DFT results

Crystal, Space group, Case, Functional, Remark, Result, observed
Cd3Cr, "Pm-3m, no. 221", -, GGA-PBEsol, not the ground state, enthalpy of formation 0.28 eV atom⁻¹, -
CaCu3SiGe3O12, R-3, -, GGA-PBEsol, -, magnetization M 0.15 μ_B/atom, -
InKCl3, "R-3, no. 148", -, r²SCAN, -, unit-cell parameter a 7.799 angstrom; c lattice constant 17.77 angstrom; volumetric mass density 2.771 g/cm³; average nearest-neighbor distance ⟨d_NN⟩ 2.717 angstrom, -
WMn2Zn, P4/mmm, -, HSE12, doubtful, atomic volume 15.7 Å³/atom, -
YCa2SbO6, "Fm-3m, no. 225", -, mBJ, -, median optical transition energy 10.34 eV, -
Cl, "P21/c, no. 14", -, DD-r²SCANH, -, calculated band-gap energy 4.28 eV, -
C14H4Te12, P-1, at 4.5 GPa, HSE06+D3(BJ), -, atomic volume 16.6 Å³/atom, -
In3Ti2Hf3, "Immm, no. 71", -, MACE-MPA-0 (machine-learned potential), -, atomic volume 20.7 Å³/atom, -
Zr3PtS6Se2, "R-3m, no. 166", -0.8% strain applied along the [0001] axis, r²SCAN, -, ΔE vs. the undeformed cell 0.378 meV/atom; axial stress under uniaxial loading (tensile positive) -0.586 GPa, -
defect chalcopyrite Ga2HgTe4, -, -, r²SCAN, -, volumetric mass density 6.167 g/cm³; average nearest-neighbor distance ⟨d_NN⟩ 2.670 angstrom; unit-cell parameter a 6.208 angstrom; c lattice constant 11.88 angstrom; Te-site bond length averaged over the 3 nearest neighbours 2.711 angstrom, "density = 6.481 g/cm³ (tetragonal defect chalcopyrite type, X-ray density), a = 6.005 Å (tetragonal defect chalcopyrite type)"
Pd4Mn, "P-1, no. 2", +1% strain applied along the [010] axis, LDA, -, magnetization M 0.00 μ_B/atom, -
V2MgO6, "P-31m, no. 162", -, GGA-PBEsol, -, calculated E_g (direct) 1.757 eV, -